Task: estimate the r²SCAN+rVV10 result for InY2Se [No. 194].
Answer: bulk elastic modulus 69 GPa

Q: What does r²SCAN give for Mo4W3Nb2 [No. 164]?
A: The bulk elastic modulus is 267 GPa.

Task: estimate the r²SCAN+rVV10 result for ScCuBaSe3 [No. 63].
Answer: bulk elastic modulus 58 GPa

Task: estimate the r²SCAN result for Co3Pd2 [I4/mmm].
Answer: bulk elastic modulus 186 GPa

Task: estimate the r²SCAN+U result for Fe13O15 [No. 2].
Answer: bulk elastic modulus 154 GPa

Task: estimate the r²SCAN+U result for Cu2NiTeO6 [I212121].
Answer: bulk elastic modulus 166 GPa

Task: estimate the r²SCAN+rVV10 result for EuLa2O3 [No. 164].
Answer: bulk elastic modulus 128 GPa

Q: What does r²SCAN give for Li2GeS3 [No. 169]?
A: The bulk elastic modulus is 36 GPa.

Task: estimate the r²SCAN+rVV10 result for Y4SiS3 [No. 139].
Answer: bulk elastic modulus 91 GPa

Task: estimate the GGA-PBEsol result for Ta2AlO6 [No. 136].
Answer: bulk elastic modulus 249 GPa

Q: What does r²SCAN+rVV10 give for ZrCu2Te3 [No. 12]?
A: The bulk elastic modulus is 49 GPa.

Task: estimate the LDA result for Zr6O2N [No. 58].
Answer: bulk elastic modulus 179 GPa

Q: What does r²SCAN+rVV10 give for MnMg4Te4Se [No. 82]?
A: The bulk elastic modulus is 42 GPa.

Q: What does r²SCAN give for Sc4Pt2GeAs [Pm]?
A: The bulk elastic modulus is 112 GPa.

Q: What does r²SCAN+rVV10 give for Tb14Pb3Se24 [No. 5]?
A: The bulk elastic modulus is 66 GPa.

Q: What does r²SCAN give for ReTa3 [No. 225]?
A: The bulk elastic modulus is 250 GPa.

Q: What does r²SCAN+rVV10 give for SnAgNd [No. 186]?
A: The bulk elastic modulus is 77 GPa.

Task: estimate the r²SCAN result for SnAl2Ti5 [No. 139].
Answer: bulk elastic modulus 115 GPa

Task: estimate the r²SCAN result for PtLa3Si3 [No. 44].
Answer: bulk elastic modulus 75 GPa

Task: estimate the GGA-PBEsol result for AlSiCN [No. 156].
Answer: bulk elastic modulus 209 GPa

Task: estimate the r²SCAN result for arsenopyrite-type FeAsSe.
Answer: bulk elastic modulus 132 GPa

Q: What does r²SCAN give for MnCr3V6 [No. 11]?
A: The bulk elastic modulus is 133 GPa.

Q: What does r²SCAN give for YGeO [No. 129]?
A: The bulk elastic modulus is 81 GPa.

Task: estimate the r²SCAN result for In31FeO32 [No. 107].
Answer: bulk elastic modulus 95 GPa